First-principles data

In substituting for Sn (site 2 of 2) in PbSn2O3 (P4/nmm) (1 in 8) was studied in SevenNet-l3i5 (machine-learned potential) (remark: doubtful: it includes the strain energy of another functional's geometry), where its substitutional energy equals 0.14 eV. Within AM05, Ag_{Mg} in rutile MgF₂ (No. 136) (doped at 1 in 8, biaxially strained by +1.5% in the (001) plane) is found to have a substitutional energy of 7.91 eV.